First-principles data

DFT (PBEsol) predicts that a sheet of SnPtSe2S2 (+4.5% biaxial strain in its plane) has a VBM depth below vacuum of 5.77 eV.
DFT (PBEsol) predicts that tantalum pentoxide (space group Pmmn, #59) has an a-axis lattice constant of 3.845 Å, a length of lattice vector b of 13.02 Å, a c-axis length of 3.867 Å, a ρ of 7.584 g/cm3 and an avg. NN distance r_NN of 1.930 Å. Experimentally, Ta2O5 (phase not stated) has a density of 8.02 g/cm³.
DFT-LDA gives Sn3GeO8 (space group Pmmm, #47) (remark: doubtful: it includes the strain energy of another functional's geometry) a formation enthalpy of -1.99 eV per atom.
DFT (PBE) predicts that CdZnSSe (space group P3m1, #156) (-0.5% biaxial strain in the (0001) plane) has a strain along the (0001) plane normal of 0.351 %.
DFT (PBE) gives ZnIn2GeO6 (space group R-3, #148) an electron effective mass m* of 0.17 m0.
AM05 predicts that CoVSe4 (space group Cmmm) has a calculated electronic band gap of 0.00 eV.
HSE06@PBE gives an ultrathin sheet of indium(III) chloride a calculated electronic band gap of 5.32 eV.
r²SCAN+rVV10 predicts that Cd2SbBr (space group P3m1, #156) (at 8 GPa) has an electronic density of states near the Fermi level (within about 0.4 eV) of 0.199 states/eV per atom.